First-principles data

crystal	system	method	remark	ionisation energy (mean of both faces) [eV]	electron affinity (mean of both faces) [eV]	calculated band gap (counting any surface states) [eV]
unsupported 3-cation-layer HfO$_2$ (111) slab cleaved from the monoclinic P21/c phase	4 H$_2$O(ads) per side per cell, cell area 49 Å²	one-shot HSE06 on r2SCAN+rVV10 orbitals and geometries	not checked against measurements; sensitive to the arrangement of H; the k-mesh can miss a band edge	7.08	0.92	6.17